Computed values

| Compound | Space group | Functional | Result |
|---|---|---|---|
| CaMg₂F₆ | C2/m | HSE06 | computed Eg^dir 9.36 eV; computed fundamental gap including spin–orbit effects 9.35 eV |
| C6H15NO4 | P-3 | r2SCAN+SOC | spin splitting ΔEVB 0.00 meV; valence-band spin-splitting coefficient α 0.00 eV Å; conduction-electron spin splitting 0.00 meV; spin-splitting coefficient α for conduction electrons 0.00 eV Å |